First-principles data

crystal; space group; system; theory; defect formation enthalpy ΔHf [eV]
orthorhombic Ba2TiSnO6; Amm2, #38; neutral Sn on the Ti site (Sn(Ti)), pure-element reservoirs, 40-atom supercell; DFT (PBEsol); 4.60